DFT results

compound	symmetry	system	theory	surface energy of the easiest face's energetically favored termination at the upper limit of the N chemical potential [J/m2]
Zr5LaN8	P2_1/m, #11	rich: N	r2SCAN meta-GGA	0.95
Re2AuPdN4	Pm, #6	-	r2SCAN meta-GGA	1.34